Simulation summary

Crystal & Symmetry & Theory & Remark & Result & measured \\
\hline
Nb3Ge (100)/Ca3VN3 (100) stack & - & r2SCAN+rVV10 & this method failed a lab check: work of separation & work of separation 1.95 J m-2 & - \\
WC-type VN & - & DFT-r2SCAN & - & volumetric mass density 6.36 g/cm³; ΔE vs. competing phases -188 meV/atom; cohesive energy (E_coh) 6.09 eV atom⁻¹; DOS at EF 0.10 per eV per atom & VN (NaCl type, Fm-3m): cohesive energy = 6.395 eV per atom; VN (cubic, Fm-3m): density = 6.11 g/cm³ \\
interface between Ba3Al and HfO2 & - & r2SCAN with HSE06 band edges & a learned potential made the glass; doubtful & p-SBH 4.67 eV & - \\
SrZnO2 & Pnma & HSE06 with spin-orbit coupling where it matters, at 300 K & - & hole density-of-states effective mass (HSE06) 4.91 m_e & - \\
MgCl2/GaSe heterobilayer & - & r2SCAN+rVV10 with HSE06 band edges & - & conduction band offset (MgCl2 relative to GaSe) 1.56 eV & - \\
MgI2 (0001)/SrZn2As2 (0001) stack, fit 2 & - & r2SCAN+rVV10 & - & work of separation 0.238 J m-2; shortest distance across the interface 3.42 angstrom; interface dipole -0.387 eV & - \\
junction between AlGaN (Al fraction 0.4375) and AlN on a (0001) AlN substrate & - & HSE06+SOC & this method failed a lab check: barrier for holes & valence band offset (Al0.4375Ga0.5625N relative to AlN) 0.476 eV & - \\
HfGe on Si(111) & - & DFT-r2SCAN & - & interface energy 0.678 J m-2 & - \\
NiMnSb (100)/InN (11-20) stack, fit 3 & - & r2SCAN+rVV10 & - & shortest distance across the interface 1.86 angstrom; interface dipole -0.763 eV & - \\
ScPt3 (110)/cubic La2O3 (110) stack & - & r2SCAN+rVV10 & - & shortest distance across the interface 1.99 angstrom; interface dipole 2.24 eV & - \\
ZrN (100)/AgCd2GaS4 (100) stack & - & r2SCAN+rVV10 & - & shortest distance across the interface 2.68 angstrom; interface dipole -2.31 eV & - \\
KMgF3 (100)/Sr2ZnN2 (001) stack & - & r2SCAN+rVV10 & - & work of separation 1.93 J m-2; shortest distance across the interface 2.12 angstrom; interface dipole 1.38 eV & - \\
PtTeS/MoSTe heterobilayer & - & HSE06 with r2SCAN's spin-orbit shift & unreliable, as it has next to no gap & computed energy gap of MoSTe 1.49 eV; computed energy gap of PtTeS 1.23 eV & - \\
LaOCl on InSe & - & r2SCAN+rVV10 & - & binding energy per unit area 10.5 meV/Å^2; d_int 3.37 angstrom; interface dipole -0.0659 eV & - \\
NiAl (110) contact on Ba2OTe (001) & - & r2SCAN+rVV10 with HSE06 band edges & this method failed a lab check: a barrier's change between two metals on one substrate & n-SBH 1.07 eV; p-SBH 1.35 eV & - \\
PtO2 (110)/hexagonal MoS2 (0001) stack & - & r2SCAN+rVV10 & - & work of separation 0.496 J m-2; shortest distance across the interface 2.59 angstrom; interface dipole 1.62 eV & - \\